Simulation summary

crystal; symmetry; system; method; remark; result
ferroelectric orthorhombic HfO2; -; N-on-O substitution (N_{O}), 3-coordinate O site, mean O–Hf bond length 2.10 Å, spin-only moments 0 μB (charge +1) and 1 μB (charge 0); HSE06; "a lower electronic state was found; such energies were too low in their lab check"; "vertical emission energy for radiative capture of an electron by the defect in charge state +1 0.10 eV; vertical photoionization energy for hole emission from charge state +1 5.99 eV"
zinc-blende AsGa; F-43m; Rh-on-Ga substitution (Rh_{Ga}), spin-polarized, total moment 1 μB at charge state +1 and 2 μB at charge state 0; HSE06; "the spin is unsure; such energies were too low in their lab check"; "vertical emission energy for radiative capture of an electron by the defect in charge state +1 0.83 eV; optical ionization energy (vertical) for electron detrapping from charge 0 1.11 eV; Eem for hole capture at q = 0 (vertical, if radiative) 0.24 eV; vertical photoionization energy for hole emission from charge state +1 0.52 eV"
zinc-blende GeSi; -; complex of a P-on-Si substitution and a Si vacancy (P_{Si}–V_{Si}), chemically ordered alloy, total spin moment of 0 μ_B in the +1 charge state and 1 μ_B in the 0 charge state; HISS; "the same atoms are lower as another defect; the spin is unsure; a lower electronic state was found; such values missed their lab check"; "vertical emission energy for radiative capture of an electron by the defect in charge state +1 0.95 eV; optical ionization energy (vertical) for electron detrapping from charge 0 1.34 eV; vertical photoionization energy for hole emission from charge state +1 0.40 eV"
Si-I; -; complex of Zn on a lattice site and an interstitial Cr atom (Zn_{Si}–Cr_{i}), spin-polarized, total moment 4 μB at charge state 0 and 5 μB at charge state -1; HISS; such values missed their lab check; "vertical emission energy for radiative capture of an electron by the defect in charge state 0 0.28 eV; optical ionization energy (vertical) for electron detrapping from charge -1 0.47 eV; Eem for hole capture at q = -1 (vertical, if radiative) 0.95 eV; vertical photoionization energy for hole emission from charge state 0 1.14 eV"
HfZrO4; Pc; C on O's site, on the O site with 1 Hf + 2 Zr neighbours at a mean 2.11 Å, net spin 0 μB at charge 0 and 1 μB at charge -1, in a metastable form at charge -1; HISS; "one charge is never the lowest (negative U); a lower electronic state was found; the host also self-traps holes; such values missed their lab check"; Eem for hole capture at q = -1 (vertical, if radiative) 2.22 eV
rutile TiO2; P42/mnm; Hg on Ti's site, net spin 1 μB at charge +1 and 0 μB at charge 0; DD-r²SCAN; "one charge is never the lowest (negative U); depends on the cell's size; such values missed their lab check"; "vertical emission energy for radiative capture of an electron by the defect in charge state +1 1.64 eV; optical ionization energy (vertical) for electron detrapping from charge 0 3.39 eV"
monoclinic Ga2O3; -; complex of a Ga vacancy and an interstitial H atom (V_{Ga}–H_{i}), 4-coordinate Ga site, mean Ga–O bond length 1.84 Å, spin-only moments 2 μB (charge +2) and 1 μB (charge +1); HISS; "the same atoms are lower as another defect; such values missed their lab check"; vertical emission energy for radiative capture of an electron by the defect in charge state +2 0.89 eV
diamond (C); -; complex of a vacancy and an interstitial H atom (V_{C}–H_{i}), spin-polarized, total moment 0 μB at charge state +1 and 1 μB at charge state 0; HSE06; "may be a broken-symmetry spin state; such energies were too low in their lab check"; "vertical emission energy for radiative capture of an electron by the defect in charge state +1 4.60 eV; optical ionization energy (vertical) for electron detrapping from charge 0 4.87 eV; Eem for hole capture at q = 0 (vertical, if radiative) 0.43 eV; vertical photoionization energy for hole emission from charge state +1 0.70 eV"
alpha-quartz O2Si; -; Tc-on-Si substitution (Tc_{Si}), spin-polarized, total moment 2 μB at charge state +1 and 1 μB at charge state 0; DD-r²SCAN; "the spin is unsure; such values missed their lab check"; "vertical emission energy for radiative capture of an electron by the defect in charge state +1 4.37 eV; optical ionization energy (vertical) for electron detrapping from charge 0 6.95 eV; Eem for hole capture at q = 0 (vertical, if radiative) 3.64 eV; vertical photoionization energy for hole emission from charge state +1 6.22 eV"